First-principles data

Crystal	Method	Band offset VBM(film) − VBM(substrate) [eV]	Band offset CBM(film) − CBM(substrate) [eV]
orthorhombic KAs(001)/monoclinic TaON(11-1) heterointerface	r2SCAN+rVV10 with HSE06 band edges	2.91	1.18
cation-ordered rock-salt Li3NbO4(110)/2H delafossite AgAlO2(10-10) heterointerface	r2SCAN+rVV10 with HSE06 band edges	-1.40	1.21
tetragonal AlGaAs2(100) [zincblende (110)]/cubic Ca3BiN(110) heterointerface	r2SCAN+rVV10 with HSE06 band edges	-1.67	-0.631
P-31m Li2ZrF6(10-10) on P3221 SiO2(10-11), fit 2	r2SCAN+rVV10 with HSE06 band edges	-1.11	0.0134
cubic LiCl(100)/tetragonal AgTaF6(001) heterointerface	r2SCAN+rVV10 with HSE06 band edges	0.566	3.26
cubic CaO(100)/ε-GaSe(0001) heterointerface	r2SCAN+rVV10 with HSE06 band edges	0.431	3.96
monoclinic ZnSiO3(100)/hexagonal MoS2(0001) heterointerface	r2SCAN+rVV10 with HSE06 band edges	-1.14	2.96
NaCl-type KI(110)/cubic BaSnO3(100) heterointerface, coincidence cell 2	r2SCAN+rVV10 with HSE06 band edges	0.797	2.92